DFT results

RPBE ΔSCF on r²SCAN+rVV10 geometries gives a surface Cu atom (bonded to 9 Cu, and to Br of the adsorbate; level with the adsorbate-free surface's top heavy atom; one of 4 alike) beside intact adsorbed HfBr4 on bare Cu(111) (coverage 1.14 per nm²) (remark: its lab check passed, but had no case like this) a Cu 2p3/2 core-level binding energy relative to EF (calibrated against one experimental peak) of 932.62 eV and a XPS chemical shift of Cu 2p3/2 from the substrate component of -0.19 eV.